DFT results

FeGeTe3 [Pm] by r²SCAN+rVV10 -> mass per unit volume 6.25 g cm⁻³, signed distance to the hull of all other phases (positive above) 65 meV/atom, cohesive energy (E_coh) 3.32 eV per atom, Fermi-level density of states 0.33 per eV per atom